| crystal | case | theory | remark | ground-state Bader charge of Zn [e] | Bader charge on Zn in the core-hole state, including the charge of the hole [e] |
|---|---|---|---|---|---|
| clean amorphous InGaZnO4 surface | surface Zn atom (bonded to H and 3 O; 1.4 Å below the adsorbate-free surface's top heavy atom) beside reacted SiH3(NiPr2) (split into C6H16NSi (on Ga and O) and H (on Zn)), coverage 0.86 × 10¹⁴ cm⁻² | r2SCAN on r2SCAN+rVV10 geometries | one small patch, and a learned potential made the glass; other products may be lower | 1.05 | 1.66 |